Calculated properties

monoclinic HfO2, O-site S complexed with Hf-site Ca, charge +2, at a 3-fold site of O, C1 symmetry, atom: the defect's S, with 2 O, 4 Hf and 1 Ca as neighbours | RPBE at r2SCAN's lattice | ω_E (stiffest axis, all other atoms clamped): 522 cm^-1
wurtzite GaN [P6_3mc], Ga-site Li complexed with Ga-site B, charge -1, C1 symmetry, atom: the defect's B, with 4 N as neighbours | r²SCAN | ω_E (stiffest axis, all other atoms clamped): 664 cm^-1 | single-atom vibrational frequency along the axis of intermediate stiffness with all other atoms frozen: 627 cm^-1 | single-atom vibrational frequency in the softest direction with all other atoms frozen: 579 cm^-1
zinc-blende InP [F-43m], H in an interstitial position complexed with In-site B, charge +1, C3v symmetry, atom: the defect's H, with 1 P as neighbours | r²SCAN | ω_E (stiffest axis, all other atoms clamped): 2298 cm^-1 | single-atom vibrational frequency along the axis of intermediate stiffness with all other atoms frozen: 551 cm^-1 | single-atom vibrational frequency in the softest direction with all other atoms frozen: 547 cm^-1
C-type Y2O3, missing Y atom complexed with O-site N, charge +2, C1 symmetry, atom: the defect's N, with 2 O and 2 Y as neighbours | r²SCAN | ω_E (stiffest axis, all other atoms clamped): 1011 cm^-1 | single-atom vibrational frequency along the axis of intermediate stiffness with all other atoms frozen: 981 cm^-1 | single-atom vibrational frequency in the softest direction with all other atoms frozen: 198 cm^-1
3C-SiC [F-43m], C-site O complexed with C-site B, 3C polytype, charge +1, Cs symmetry, atom: the defect's B, with 4 Si as neighbours | r²SCAN | ω_E (stiffest axis, all other atoms clamped): 876 cm^-1 | single-atom vibrational frequency along the axis of intermediate stiffness with all other atoms frozen: 823 cm^-1 | single-atom vibrational frequency in the softest direction with all other atoms frozen: 729 cm^-1
C [Fd-3m], Ge on C's site next to O on C's site, charge 0, Cs symmetry, atom: the defect's O, with 2 C and 1 Ge as neighbours | r²SCAN | ω_E (stiffest axis, all other atoms clamped): 900 cm^-1 | single-atom vibrational frequency along the axis of intermediate stiffness with all other atoms frozen: 866 cm^-1 | single-atom vibrational frequency in the softest direction with all other atoms frozen: 497 cm^-1
diamond-cubic Ge [Fd-3m], C on Ge's site next to Sb on Ge's site, at the measured lattice, charge +1, C3v symmetry, atom: the defect's C, with 3 Ge and 1 Sb as neighbours | r²SCAN | ω_E (stiffest axis, all other atoms clamped): 500 cm^-1 | single-atom vibrational frequency along the axis of intermediate stiffness with all other atoms frozen: 500 cm^-1 | single-atom vibrational frequency in the softest direction with all other atoms frozen: 480 cm^-1
bixbyite In2O3, native O interstitial complexed with In-site Si, charge -1, C1 symmetry, atom: the defect's Si, with 4 O as neighbours | r²SCAN (remark: further local modes may be missing) | ω_E (stiffest axis, all other atoms clamped): 668 cm^-1 | single-atom vibrational frequency along the axis of intermediate stiffness with all other atoms frozen: 625 cm^-1 | single-atom vibrational frequency in the softest direction with all other atoms frozen: 595 cm^-1
rutile GeO2 [P4_2/mnm], O-site N complexed with O-site N, charge +2, C1 symmetry, atom: the other of the defect's two N, with 1 N and 1 Ge as neighbours | r²SCAN | ω_E (stiffest axis, all other atoms clamped): 1148 cm^-1 | single-atom vibrational frequency along the axis of intermediate stiffness with all other atoms frozen: 755 cm^-1 | single-atom vibrational frequency in the softest direction with all other atoms frozen: 455 cm^-1
α-Al2O3 [R-3c], O-site F, charge -1, C1 symmetry, atom: the defect's F, with 2 Al as neighbours | PBEsol at r2SCAN's lattice | ω_E (stiffest axis, all other atoms clamped): 515 cm^-1
cuprite Cu2O, H in an interstitial position complexed with O-site Cl, charge -2, C1 symmetry, atom: the defect's H, with 4 Cu as neighbours | r²SCAN (remark: the structure may be metastable in r2SCAN) | ω_E (stiffest axis, all other atoms clamped): 1606 cm^-1 | single-atom vibrational frequency along the axis of intermediate stiffness with all other atoms frozen: 1145 cm^-1 | single-atom vibrational frequency in the softest direction with all other atoms frozen: 909 cm^-1
h-BN [P6_3/mmc], N-on-B antisite defect complexed with B-site Mg, at the measured lattice, charge 0, C1 symmetry, atom: the defect's N, with 3 N as neighbours | HSE | ω_E (stiffest axis, all other atoms clamped): 1142 cm^-1